Pmn21-HfO2 (polar orthorhombic) as a freestanding (010) slab 6 cation layers thick, orientation given in the axes of a 3.4 × 5.1 × 3.8 Å cell, both faces clean by r²SCAN+rVV10 (remark: not checked against measurements) -> layer-averaged cation Bader charge (cation layer 1 from the surface, mean of top and bottom) 2.60 e, layer-averaged cation Bader charge (cation layer 2 from the surface, mean of top and bottom) 2.65 e, layer-averaged cation Bader charge (cation layer 3 from the surface, mean of top and bottom) 2.66 e